When CaTeSe2 (space group #99) is calculated with HSE06, the cell volume per atom is 27.4 Å3/atom.
We ran GGA-PBEsol on La2CoNiCu2Si4 (space group #99) (+3% biaxial strain in the (110) plane) and found that its cell volume per atom is 16.6 Å3/atom.